Calculated properties

r2SCAN+rVV10 predicts that trimethylgallium (TMGa) on clean Mo(110) (undissociated, 0.89 molecules/nm²) (remark: at best metastable, as a reacted form is lower in r2SCAN+rVV10) has a closest bonding distance of adsorbate Ga to surface Mo of 2.70 Å, a closest bonding distance of adsorbate C to surface Mo of 2.58 Å, a largest change in gallium-carbon bond length on adsorption of 0.073 Å and a largest change in carbon-hydrogen bond length on adsorption of 0.034 Å. rev-vdW-DF2 predicts that GaMe3 adsorbed on bare β-Mo2N(001) (undissociated, 0.69 molecules/nm²) (remark: the surface is metastable, as it has a lower form) has a closest bonding distance of adsorbate Ga to surface Mo of 2.63 Å.